The reaction Si-O + H2O → Si-OH + H-O of one molecule with one Si-O bond in amorphous La2Si2O7 (at one 1.62 Å bond picked for a low product, with the attacked Si bonded to 4 O, and the leaving O to 1 Si and 2 La at angles of 100° and 145° to the bond, at the transition state) was studied in r²SCAN+rVV10 (remark: a learned potential made the glass; other bonds change too; a higher saddle may lie on the way), where its attacked-Si Bader charge equals 3.20 e, its Bader effective charge of the departing O atom equals -1.48 e, its QTAIM charge of the molecule's O atom equals -1.34 e and its AIM charge on the hydrogen atom being transferred equals 0.66 e. the aqueous conversion of [Sc(C3H2O4)(H2O)4]⁺ (octahedral, singlet, ligand bound by 2 carboxyl O) to [Sc(C3H2O4)(H2O)6]⁺ (square antiprismatic, singlet, ligand bound by 2 carboxyl O) (balanced by liquid water; ligand, in any protonation state: malonate) was studied in ωB97M-V/SMD//B3LYP-D4 with 12 explicit outer waters and a learned potential's vibrations (remark: not checked against measurements; unsure by about 10 kJ/mol), where its Gibbs energy change under standard-state conditions at 25 °C equals 9.0 kJ/mol. Within PBE0-D3(BJ)/SMD//B3LYP-D4, the aqueous cleavage of the Ge-H bond of GeH(GeH3)2-H (a cluster model of germanium) by water (helped by F⁻) (reactants plus 3 explicit H2O, etchant conc. 1 M, direct non-adduct route) (remark: this method missed its lab check; the change with temperature is unreliable; ωB97M-V's barriers for Ge and SiGe are far above those from measured etch rates) is found to have a log10 of the Eyring rate constant per bond (s⁻¹) at 80 °C and 1 M etchant of -11.0. Within HSE06, Cr incorporated on the Si sublattice (Cr_{Si}) in disilicon dinitride oxide [#36] (lowest-energy configuration for each charge state) (remark: the supercell may bias an open shell's anisotropy; not checked against measurements) is found to have a variation in defect formation energy with Fermi level at the top of the valence band, charge state -2, isotropic volume change of -1.5% of 208 meV, a variation in defect formation energy with Fermi level at the top of the valence band, charge state -2, isotropic volume change of +1.5% of -212 meV, a strain-induced shift in formation energy under -2% in-plane biaxial strain on (001), q = -2, EF = E_VBM of 510 meV, a strain-induced shift in formation energy under +2% in-plane biaxial strain on (001), q = -2, EF = E_VBM of -569 meV, a ΔE^f (q = -2, EF = Ev, σ ∥ [100], ε = -1%) of 126 meV and a ΔE^f (q = -2, EF = Ev, σ ∥ [100], ε = +1%) of -145 meV. Within PBE0-D3(BJ)/SMD//B3LYP-D4, the aqueous cleavage of the Ge-Ge bond of GeH3-GeH3 (a cluster model of germanium) by HF2⁻ (3 further explicit waters, etchant at 1 mol/L, direct path with no adduct) (remark: this method missed its lab check; in ωB97M-V/SMD it lies below a neighboring minimum, so is no barrier from that side) is found to have a Gibbs energy ΔG of transition state 2 (transfer of hydrogen) relative to the infinitely separated reactants at 25 °C of 144.8 kJ/mol. The reaction Ru(tmm)(CO)3 → Ru(tmm)(CO)2* + CO (Ru(tmm)(CO)3 = tricarbonyl(trimethylenemethane)ruthenium) at a full inhibitor layer of butylphosphonic acid (bound by BuPO3H2 + H* → PC4H10O3* + H2; 5.1 per nm²) on Si(100) (2×1) reconstructed surface with every dimer atom capped by one H (1.18 nm² supercell) was studied in rev-vdW-DF2//r²SCAN+rVV10 (remark: not checked against measurements; a surface atom is drawn up, over an unknown barrier; from a constrained structure, not a true saddle; its electronic state is in doubt; other bonds change too), where its transition-state energy relative to the separated reactants equals 4.85 eV, its barrier height measured from the adsorbed state equals 5.24 eV and its TS energy on the inhibited surface relative to that on the uninhibited surface, each at its best site equals 3.55 eV. gaseous CO(OH)2 (name: carbonic acid) was studied in CCSD(T)//ωB97X-D3(BJ), where its VIE equals 11.73 eV and its first adiabatic ionization energy equals 11.22 eV. Within harmonic transition-state theory on rev-vdW-DF2, the step in which adsorbed AlH3Br and adsorbed TiBr3 react to give adsorbed TiHBr3 and adsorbed AlH2Br on Al-terminated Al3Ti(110) (remark: this method missed its lab check on barriers; the program warned about an electronic state; no saddle was found on the path) is found to have a log10(kf/s⁻¹) at 200 °C, per site at unit coverages of 10.8, a log10(kf/s⁻¹) at 300 °C, per site at unit coverages of 11.3 and a log10(kf/s⁻¹) at 400 °C, per site at unit coverages of 11.6. HF/monolayer MoS2, freestanding (intact molecule, surface coverage 0.72 nm^-2) was studied in r²SCAN+rVV10 (remark: not checked against measurements), where its E_slab+ads − E_slab − E_ads,free equals -0.16 eV. Within PBE0-D3(BJ)//ωB97X-D3(BJ), gaseous Si(tBu)Cl3 (name: (tert-butyl)trichlorosilane) (remark: not checked against measurements) is found to have a VIE of 10.14 eV, a first adiabatic ionization energy of 9.25 eV and an anion VDE of 2.31 eV. Within r²SCAN-D4/SMD//B3LYP-D4, the aqueous cleavage of the Si-N bond of Si(SiH3)(NH2)2-NHSiH3 (a cluster model of silicon-rich nitride) by HF (extra explicit waters: 3, etchant: 1 M, mechanism: associative) (remark: this method missed its lab check; probably overstates the barrier, as another protonated group would leave first; ωB97M-V's Si-N barriers are far below those from measured etch rates) is found to have an overall free-energy barrier ΔG‡ (25 °C, largest climb from the reactants or any earlier minimum) of 65.2 kJ/mol and a log10 of the Eyring rate constant per bond (s⁻¹) at 25 °C and 1 M etchant of 1.4. Within scalar-relativistic Hartree-Fock, a single gas-phase pair of neutral H and Hf atoms (most stable electronic state found, E = 0 for the dissociated atoms) (remark: not checked against measurements; lacks spin-orbit coupling, which matters here) is found to have an interaction energy ΔE_int at 1 Å of 10.28 eV, an interaction energy ΔE_int at 1.1 Å of 6.117 eV, an interaction energy ΔE_int at 1.2 Å of 3.279 eV, an interaction energy ΔE_int at 1.3 Å of 1.325 eV and an interaction energy ΔE_int at 1.4 Å of -0.042 eV. The hop of a single Mo impurity into an adjacent Ta vacancy in tantalum metal [#229] (jump vector (0.5, 0.5, 0.5) in fractional coordinates, jump length 2.86 Å) was studied in RPBE (remark: not checked against measurements), where its migration barrier equals 0.83 eV. Within r²SCAN, H_i in a-In-Ga-Zn-O (In:Ga:Zn = 2:2:1) (sample #3, 168 atoms) (remark: a learned potential made the glass; the activation energy is too high, to judge by measurements) is found to have a long-range migration barrier from the lowest-energy site, charge state +1 of 1.35 eV. A C atom (in CH3; bonded to 3 H, and to 3 Ru of the surface) of reacted AlHMe2 (split into CH4Al (on Ru) and CH3 (on Ru)) on adsorbate-free Ru (0001) facet (adsorbed at a surface density of 0.99 × 10¹⁴ per cm²) was studied in r²SCAN+rVV10 (remark: other products may be lower), where its C-H bond length (min) equals 1.11 angstrom, its C-H bond length (max) equals 1.12 angstrom, its d_min(C_ads–Ru_surf) equals 2.26 angstrom, its largest C(adsorbate)–Ru(surface) bond distance equals 2.31 angstrom and its z − z(top heavy atom of the adsorbate-free surface) equals 1.7 angstrom. The reaction [C5H6O2]H* + Hf(NMe2)4 → [C5H6O2]Hf(NMe2)3* + HNMe2 (Hf(NMe2)4 = tetrakis(dimethylamido)hafnium) at a full inhibitor layer of acetylacetone (enol) (bound by Hacac → C5H7O2* + ½ H2; 2.4 per nm²) on bare (111) face of platinum (1.67 nm² surface unit cell, gas-phase pressure of 10 Pa) was studied in transition-state theory on rev-vdW-DF2//r²SCAN+rVV10 (remark: not checked against measurements; with estimated vibrations), where its lg(r_net / s⁻¹) per site, competing pathways excluded, T = 150 °C equals 1.0, its lg(r_net / s⁻¹) per site, competing pathways excluded, T = 250 °C equals -0.4 and its lg(r_net / s⁻¹) per site, competing pathways excluded, T = 350 °C equals -1.3. Within r²SCAN, an O atom (bonded to 4 Zn; 3.51 Å from the defect) at an O vacancy (charge 0; the missing O was bonded to 4 Zn; nearest metals Zn at 1.5 Å, Zn at 1.5 Å, Zn at 1.8 Å, Ga at 2.9 Å and Zn at 3.0 Å) in gallium zinc oxide (amorphous, 1 Ga per 2 Zn) (remark: not checked against measurements; a learned potential made the glass; with the core hole its sign may differ) is found to have an initial-state O 1s binding energy relative to the average for oxygen in the defect-free film of -0.62 eV and an O 1s BE shift (initial state only, same atom, defective minus pristine) of -0.14 eV. Within r²SCAN with HSE06 band edges, Mo at an interstitial site (Mo_{i}) in t-hafnia (remark: a lower state may be missing; an unsure finite-size correction) is found to have a zero-phonon line (ZPL) for electron capture at q = +3 of 3.44 eV, a lattice reorganization energy λ (e⁻ capture, initial q = +3) of 0.92 eV, a mean phonon energy of the q → q − 1 electron-capture transition with q = +3 of 60 meV, a HR factor S, lower limit (e⁻ capture, charge state +3) of 15.2, a classical nonradiative multiphonon (NMP) barrier for electron capture in charge state +3 of 1.75 eV and a FWHM at 300 K of the luminescence from electron capture by a centre of charge +3 of 0.61 eV. Within HSE06 on r²SCAN+rVV10 geometries, antipolar orthorhombic (Pbca) HfO2 doped with 6.25 cat.% Ti (on a (001) polar-phase template at -1% epitaxial strain, in its own energetically favored orientation, one Hf30Ti2O64 quasirandom configuration) (remark: not checked against measurements) is found to have a shift of the highest occupied level from its position in the polar Pca2_1 film, using anion alignment of -0.13 eV and a conduction band minimum relative to that of the polar Pca21 film (aligned at the anions) of -0.10 eV. Within ωB97M-V//ωB97X-D3(BJ), gaseous Al(iPr)3 (name: triisopropylaluminium) (remark: not checked against measurements) is found to have an AEA of 0.11 eV and an anion VDE of 0.77 eV. cubic dititanium carbide (structure optimized with r2SCAN) was studied in r²SCAN + Boltzmann transport with a constant relaxation time (remark: this method missed its lab check on Hall coefficients for a constant mean free path), where its ordinary Hall coefficient R0 in the weak-field limit at 295 K (negative for electron-like carriers) equals 0.956 ×10⁻¹⁰ m³/C. Within PBE0-D3(BJ)//ωB97X-D3(BJ), the gas-phase dissociative electron attachment e⁻ + BMeCl → BCl + CH3⁻ (remark: not checked against measurements) is found to have a thermodynamic energy threshold E_thr at 0 K of 3.11 eV. Within PBEsol + Boltzmann transport with a constant mean free path, LaMg2Cu9 [#194] (structure optimized with r2SCAN) (remark: the same calculation in r2SCAN missed its lab check) is found to have a weak-field ordinary Hall coefficient at 295 K with the magnetic field along the a axis of 4.27 ×10⁻¹⁰ m³/C, a normal Hall coefficient at 295 K in a weak magnetic field parallel to c (negative for n-type conduction) of -2.61 ×10⁻¹⁰ m³/C and a directionally averaged low-field Hall coefficient R0 at T = 295 K of 1.98 ×10⁻¹⁰ m³/C. Within HSE06-D3(BJ)//r²SCAN+rVV10, the reaction Co* + Hacac(g) → Co(acac)* + H* (on O) at a top Co atom (originally bonded to 5 O) on bare CoO(100) (1.42 nm² cell) (remark: not checked against measurements) is found to have a ligand uptake energy (negative = exothermic) of -1.39 eV. the aqueous conversion of [Co(NH3)(OH)(H2O)4]⁺ (octahedral, quartet) to [Co(NH3)(OH)(H2O)3]⁺ (trigonal bipyramidal, quartet) (reaction balanced with liquid water) was studied in ωB97M-V/SMD//B3LYP-D4 with no outer waters (remark: not checked against measurements; a structure keeps a stray imaginary mode), where its Gibbs energy change under standard-state conditions at 25 °C equals 3.9 kJ/mol. An O atom (neighbours Zn at 1.92 Å (which has 4 O), Zn at 2.01 Å (4 O), In at 2.18 Å (4 O), In at 2.21 Å (6 O); 3.31 Å from the defect) at an O vacancy (charge +1; the missing O was bonded to 2 In and 2 Zn; nearest metals In at 1.7 Å, Zn at 2.0 Å, Zn at 2.3 Å, Ga at 3.0 Å and In at 3.1 Å) in amorphous phase of In-Ga-Zn-O with 1:1:4 cation stoichiometry was studied in LAK on r²SCAN geometries (remark: a learned potential made the glass; this form is never the stable one in HSE06), where its s-projected atomic spin population (PAW sphere) equals 0.004 electrons and its α minus β p-electron population in the atom's PAW sphere equals 0.049 electrons. Within ωB97M-V/SMD//B3LYP-D4, Si-H bond cleavage in Si(GeH3)2F-H (SiGe cluster model) by aqueous HF2⁻ (3 added explicit waters, c(etchant) = 1 mol/L, associative path instead of the lowest path located) (remark: this method missed its lab check; rough, as a constrained structure stands in for a saddle) is found to have an overall free-energy barrier ΔG‡ (25 °C, largest climb from the reactants or any earlier minimum) of 61.3 kJ/mol. Within HSE06 on r²SCAN geometries, an O atom (bonded to 4 In; 3.26 Å from the defect) at an O vacancy (charge 0; the missing O was bonded to 2 In and 1 Ga; nearest metals Ga at 1.6 Å, In at 2.0 Å, In at 2.2 Å, Ga at 3.0 Å and In at 3.5 Å) in indium gallium oxide (amorphous, 3 In per 1 Ga) (remark: such values missed their lab check; a learned potential made the glass) is found to have a ¹⁷O NMR quadrupolar coupling parameter C_Q of 2.21 MHz. Within PBE0-D3(BJ)//ωB97X-D3(BJ), the gas-phase dissociation TiF4(PH3) → TiF4 + PH3 (remark: not checked against measurements) is found to have a ΔE_diss(0 K) of 0.22 eV. NiCl on Si-terminated NiSi2(111) was studied in rev-vdW-DF2, where its Bader charge on the adsorbate (net) equals -0.82 e, its work function shift on adsorption at 1 adsorbate per 1.15 nm² equals 0.15 eV and its harmonic ν_max of the adsorbate equals 262 cm⁻¹. Within optB88-vdW//rev-vdW-DF2, the reaction Al(CH3CH(CH2)CH3)(EtCp)* → Al(EtCp)* + CH3CH(CH2)CH3* on Al/Ni-terminated NiAl(110) (remark: this method puts whole depositions too far uphill) is found to have a ΔE of reaction with adsorbates at infinite separation of 0.02 eV. A freestanding 0.66 nm thick membrane with (100) surface orientation, made of cobalt monosilicide [#198] (thickness: 12 atomic layers, termination on both faces: Co/Si cut 1.32 Å above the next Co/Si layer, temperature: 300 K, current direction: more conductive in-plane <100>) was studied in r²SCAN (remark: not checked against measurements; magnetic here, unlike the bulk, perhaps spuriously; functionals differ widely on its moments), where its conductance per unit width in the ballistic limit (Fermi energy shifted by -0.2 eV) equals 2.18 G₀/nm, its conductance per unit width in the ballistic limit (Fermi energy shifted by -0.1 eV) equals 2.53 G₀/nm, its conductance per unit width in the ballistic limit (Fermi energy shifted by +0.1 eV) equals 3.07 G₀/nm and its conductance per unit width in the ballistic limit (Fermi energy shifted by +0.2 eV) equals 3.88 G₀/nm.